Calculated properties

We ran rev-vdW-DF2 on the reaction RuO(tmm)* → RuO* + tmm* on Ru(0001) (tmm: trimethylenemethane) (remark: this method puts whole depositions too far uphill) and found that its reaction energy (each species adsorbed separately) is 0.02 eV.
We ran LAK on r²SCAN geometries on an O atom (bonded to 2 In and 1 Ga; 3.96 Å from the defect) at an O vacancy holding one H (charge +1; as H on metal; the missing O was bonded to 1 In, 1 Ga and 2 Zn; nearest metals Zn at 2.1 Å, Ga at 2.1 Å, In at 2.1 Å, Zn at 2.3 Å and Zn at 3.3 Å) in InGaZnO4 (amorphous) (remark: such values missed their lab check; a learned potential made the glass) and found that its quadrupole coupling C_Q of ¹⁷O is 3.35 MHz.
We ran HSE06 on r²SCAN geometries on a Zn atom (bonded to 4 O at 1.95 to 2.05 Å) in amorphous mixed oxide of indium, gallium and zinc in the atomic proportions 4:1:1 (no defects, quench #3) (remark: such values missed their lab check; a learned potential made the glass) and found that its quadrupole coupling C_Q of ⁶⁷Zn is 10.0 MHz.
When cubic SrBi3 (#221) is calculated with RPBE + Boltzmann transport with electron-phonon scattering (remark: the same calculation in r2SCAN missed its lab check on Hall coefficients for a constant mean free path; without dispersion, so weakly bound layers or chains may lie too far apart), the ordinary weak-field Hall coefficient at 295 K (negative if electron-like) is 2.54 ×10⁻¹⁰ m³/C and the phonon-limited Hall mobility at 295 K is 7.1 cm²/(V s).
We ran HSE06 hybrid DFT on Hf_W–V_Se complex in free-standing monolayer 2H-WSe2 (remark: such values missed their lab check) and found that its transition level above valence band (+1/0) is -0.16 eV, its transition level below conduction band (+1/0) is 2.24 eV, its transition level relative to the vacuum level (+1/0) is -5.63 eV, its transition level above valence band (0/-1) is 0.64 eV, its transition level below conduction band (0/-1) is 1.44 eV and its transition level relative to the vacuum level (0/-1) is -4.84 eV.
When AlH(N(CH3)3) adsorbed on the Rh(111) surface is calculated with optB88-vdW//rev-vdW-DF2 (remark: the same calculation in rev-vdW-DF2 missed its lab check), the formation energy (against Al(s), CH4(g), NH3(g) and H2(g)) is -0.65 eV.
When an isolated pair of neutral O and Ca atoms (lowest electronic state found, relative to the separate atoms) is calculated with scalar-relativistic CCSD(T) (remark: not checked against measurements), the interaction energy (1.5 Å apart) is -1.820 eV.
When polar orthorhombic (Pca21) Hf0.5Zr0.5O2 with Mg on 3.12% of the cation sites and compensating vacancies on 1.56% of the O sites ((111) film at -3% biaxial strain, one quasi-random Zr16Hf15MgO63 cell, uniform polarization reversal with oxygen crossing the cation planes, through Pbcm) is calculated with HSE06 on r²SCAN+rVV10 geometries (remark: not checked against measurements), the switching barrier is 147.5 meV per formula unit.
When the Fe_Si defect in Si (q = -1, S = 1/2, n_def = 1 × 10²⁰ cm⁻³, T = 300 K, RTA solution, no scattering by free electrons or holes) is calculated with r²SCAN + T-matrix and Boltzmann transport (remark: this method missed its lab check on dopants that give free carriers; leaves out scattering by the defect's spin or reorientation; rough, as its electronic state depends on the k-points), the phonon frequency (below which 50% of the heat is carried) is 4.8 THz and the phonon mean free path (below which 50% of the heat is carried) is 49 nm.
We ran rev-vdW-DF2 on Ni-for-S substitution in a freestanding 2H-phase MoS2 monolayer (remark: a lower bound, as the guest's own compounds aren't counted; not checked against measurements) and found that its formation energy when neutral (Mo-rich, with Ni from fcc Ni) is 1.98 eV and its formation energy when neutral (S-rich, with Ni from fcc Ni) is 3.32 eV.
We ran transition-state theory on r²SCAN+rVV10 on one H2O molecule in a-SiO2 with a low mass density (diffusion bottleneck in a single cell, its center 3.02 Å from the closest atom of the guest-free glass, closest contact d(H–O) = 2.19 Å) (remark: not checked against measurements; the glass is a bond-switching model; what the saddle joins is unconfirmed; a lower path may be missing; the top is approximate, as no saddle converged; uncertain by an order of magnitude or more; a real film may be far more permeable) and found that its log10 of the permeability in mol/(m s Pa) (that cell's, dilute gas, 200 °C) is -12.0, its log10 of the permeability in mol/(m s Pa) (that cell's, dilute gas, 400 °C) is -12.5 and its log10 of the permeability in mol/(m s Pa) (that cell's, dilute gas, 900 °C) is -12.9.
We ran transition-state theory on r²SCAN+rVV10 (no better than guessing on published processes) on the initial uptake of TaCl5 after the inhibitor aniline (100 Pa; a full layer wherever it stays) on clean (0001) surface of ruthenium in comparison with amorphous SiO2 bearing 4.1 OH per square nanometer (at 10 Pa precursor) (remark: this method missed its lab check on sticking probabilities; first steps on ideal surfaces, not a film's selectivity; one patch of a glass that a learned potential made; the slab has a lower form; this approach missed its lab check on selectivity; uptake on Ru(0001) may be too high) and found that its log10 of the uptake rate on Ru(0001) over that on SiO2 (250 °C) is 0.0, its log10 of the uptake rate on Ru(0001) over that on SiO2 (400 °C) is 0.2 and its log10 of the uptake rate on Ru(0001) over that on SiO2 (550 °C) is -0.3.
When the N_O defect in β-Ga2O3 (O sublattice position coordinated by 3 Ga atoms, mean separation 1.91 Å, total spin magnetization 1 μB (charge state +2), 0 μB (charge state +1), metastable state of the +1 defect) is calculated with DD-r²SCAN (remark: such values missed their lab check), the vertical emission energy if radiative (electron capture at charge +2) is 0.95 eV and the vertical photoionization energy (electron release from charge +1) is 4.63 eV.
When a bilayer of WSSe (Se-W-S from the bottom) on WSSe (S-W-Se from the bottom) midway between AbA BcB and AbA CaC stacking (sites labeled bottom to top, uppercase for anions and lowercase for cations) is calculated with HSE06-D3(BJ) on r²SCAN+rVV10 geometries (remark: not checked against measurements; sensitive to the layer spacing, which this method didn't relax), the energy relative to AbA BcB stacking is 25.77 meV per unit cell.
When C_O-H_i in baddeleyite-type HfO2 (3-fold Hf-coordinated O site, mean distance 2.08 Å, total magnetic moment 0 μB for q = +1 and 1 μB for q = 0) is calculated with DD-r²SCAN (remark: it has rearranged away from the named sites; one charge is never the lowest (negative U)), the transition level above valence band (+1/0) is 3.41 eV and the transition level below conduction band (+1/0) is 3.17 eV.
When the gas-phase dissociative ionization e⁻ + InMe(CF3) → InMe⁺ + CF3 + 2 e⁻ is calculated with PBE0-D3(BJ)//ωB97X-D3(BJ) (remark: not checked against measurements), the thermochemical threshold energy at 0 K is 8.43 eV.
We ran DD-RSH-CAM on interstitial B in beta-MoSi2 (P6222) and found that its distance from the B atom to its nearest neighbour, Si (charge +3) is 1.99 Å, its distance from the B atom to its nearest neighbour, Si (charge +2) is 1.97 Å and its distance from the B atom to its nearest neighbour, Si (charge +1) is 1.91 Å.
We ran transition-state theory on r²SCAN-D4//ωB97M-V with Lindemann falloff on the gas-phase reaction CH2ICHO → CH2CO + HI (remark: the same calculation in ωB97M-V missed its lab check on main-group rates) and found that its log10 of the rate constant in s⁻¹ (300 °C, in 100 Pa of N2) is -1.8.
When the reaction C4H9O2* + H2O → C4H10O2 + OH* at a full inhibitor layer of butanal (bound by butanal + H* → C4H9O*; 3.0 per nm²) on hydroxylated monoclinic ZrO2(-111) with 4.5 bridging OH nm⁻² (1.33 nm² periodic slab, gas held at 10 Pa) is calculated with transition-state theory on r²SCAN+rVV10 (remark: this method missed its lab check on layers' densities and losses), the Arrhenius activation energy of desorption of the gaseous product (250 °C) is 1.47 eV, the log10 of the prefactor of desorption of the gaseous product in s⁻¹ (250 °C) is 18.8 and the log10 of the rate constant of desorption of the gaseous product in s⁻¹ (250 °C) is 4.7.
We ran r²SCAN+rVV10 on a surface Ru atom (bonded to H, 6 Al and 4 Ru, and to C of the adsorbate; 0.1 Å above the adsorbate-free surface's top heavy atom; one of 2 alike) beside intact adsorbed (2,4-dimethylpentadienyl)(ethylcyclopentadienyl)ruthenium on clean RuAl(110) slab (surface concentration Γ = 1.00 nm⁻²) (remark: partly dissociated, with a bond stretched by over 18%) and found that its bond length Ru-H is 1.83 Å, its shortest bond length Ru-Al is 2.53 Å, its longest bond length Ru-Al is 2.67 Å, its shortest bond length Ru-Ru is 2.89 Å, its longest bond length Ru-Ru is 3.10 Å and its bond length Ru-C (to the adsorbate) is 2.39 Å.
We ran optB88-vdW//rev-vdW-DF2 on cyclo[CCHCH(O)CHCHCH](ads) + O(ads) → cyclo[CCCH(O)CHCHCH](ads) + OH(ads) on Mo(110) (remark: the same calculation in rev-vdW-DF2 missed its lab check) and found that its activation barrier from the separately adsorbed reactants is 2.01 eV.
We ran r²SCAN+rVV10 with HSE06 band edges + a hydrogenic model with r²SCAN's band mass on the Si_Ga defect in GaSb (remark: an unsure finite-size correction; spin-orbit coupling matters here, and is left out; not converged with the cell's size; this method missed its lab check) and found that its transition level above valence band (+1/0) is 0.88 eV and its transition level below conduction band (+1/0) is 0.00 eV.
When polar orthorhombic (Pca2_1) HfO2, La on 12.5% of cation sites, Ti on 6.25% of cation sites, compensating O vacancies on 3.12% of O sites (0 GPa, Hf26La4Ti2O62 quasirandom supercell, single configuration, single domain, 1-axis on the long axis, 3-axis on the polarization vector as defined from cubic fluorite) is calculated with DFT (PBEsol) (remark: not checked against measurements; the polar phase is strongly distorted; uncertain, as one strain is very soft; functionals disagree widely), the piezoelectric constant d33 is -5.0 pm/V.
We ran ωB97M-V//ωB97X-D3(BJ) on the TaF + F⁻ channel of DEA to gaseous TaF2 (remark: not checked against measurements; a ground state's spin is unsure) and found that its thermochemical threshold energy at 0 K is 3.04 eV.